[r2SCAN] PdSeS (P21/c): magnetic moment = 0.00 μB per atom
[r2SCAN+rVV10] orthorhombic KTl2PdCl5 (Imm2, No. 44): magnetic moment = 0.00 μB per atom
[r2SCAN] Ni4B3 (Pnma): magnetic moment = 0.00 μB per atom
[r2SCAN+rVV10] orthorhombic sodium metaborate dihydrate (Pba2, No. 32): magnetic moment = 0.00 μB per atom
[PBE] monoclinic LiSr2Be2N3 (C2/c, No. 15): magnetic moment = 0.00 μB per atom
[r2SCAN+U+rVV10] monoclinic RbCr2Cl6 (Cm, No. 8) (remark: the magnetic order is undecided): magnetic moment = 0.00 μB per atom
[r2SCAN] orthorhombic MgTa2S4 (Pnnm, No. 58): magnetic moment = 0.00 μB per atom
[r2SCAN] hexagonal MnNiGe (P-62m, No. 189) (remark: the magnetic order is undecided): magnetic moment = 1.18 μB per atom
[r2SCAN] ZrRhAs (F-43m): magnetic moment = 0.00 μB per atom
[r2SCAN] rhombohedral Co6H (R-3m, No. 166): magnetic moment = 1.52 μB per atom
[r2SCAN] Li9Ir5Ga4 (P-3m1): magnetic moment = 0.00 μB per atom
[r2SCAN] tetragonal Ag2LaAlS4 (I-42m, No. 121): magnetic moment = 0.00 μB per atom